Simulation summary

| crystal | symmetry | case | theory | result |
|---|---|---|---|---|
| CaWO4 | I41/a | +1.5% shear strain between [001] and [110] | DD-r2SCANH | calculated direct band gap 7.024 eV |
| trigonal Ba$_{3}$P$_{2}$O$_{2}$S$_{6}$ | P$\bar{3}$m1 | - | MACE-MPA-0+D3(BJ) (machine-learned potential) | G$_{Hill}$ 9.92 GPa; VRH-averaged elastic modulus E 27.34 GPa; single-crystal elastic constant C11 44.43 GPa; single-crystal elastic constant C12 37.08 GPa; single-crystal elastic constant C13 22.66 GPa; single-crystal elastic constant C33 88.69 GPa |
| WVSiGe | Pmm2 | - | hybrid DFT (HSE06) | calculated energy band gap 0.00 eV |
| TaNb5N6 | P-6 | - | OFR2 | density of states within about 0.4 eV of the Fermi energy 0.162 states/eV per atom; mixing energy relative to TaN and NbN in the P$\bar{6}$2m structure -2.399 meV/atom |
| LaHg3Si | Fmm2 | - | TM | density of states within about 0.4 eV of the Fermi energy 0.333 states/eV per atom |
| Ag2CoSnS4 | I-42m | - | DFT (r2SCAN) | total magnetic moment per atom 0.00 μB/atom |
| K2BaSrI6 | R3 | -1% biaxial strain in the (0001) plane | hybrid DFT (HSE06) | calculated direct band gap 5.151 eV |
| TaNbCN | P-6m2 | - | DFT (PBEsol) | single-crystal elastic constant C33 824.2 GPa; single-crystal elastic constant C44 149.2 GPa; ν$_{VRH}$ 0.252; longitudinal sound velocity v$_{l}$ (polycrystalline) 7.110 km/s; transverse acoustic velocity v$_{T}$ in polycrystalline form 4.096 km/s; θ$_{D}$^el 609.7 K |